1. sinoite (disilicon dinitride oxide), -3% biaxial strain parallel to (001), zero out-of-plane strain: DFT (PBEsol) minimum optical phonon frequency ω_min at the Γ point (imaginary modes negative) 201.3 1/cm, orientationally averaged electronic relative permittivity ε_r,∞ 3.465, polarization-averaged long-wavelength refractive index 1.861 [experimental value: unstrained Si2N2O (sinoite, Cmc21): refractive index = 1.74 (at 589 nm, least principal value)]
2. K2SiF6 (Fm-3m): DFT-LDA minimum optical phonon frequency ω_min at the Γ point (imaginary modes negative) 80.33 1/cm, orientationally averaged electronic relative permittivity ε_r,∞ 2.022, polarization-averaged long-wavelength refractive index 1.422, birefringence Δn (n_e − n_o) 0.000 [experimental value: refractive index = 1.3391 (I1_1 type, at 589 nm)]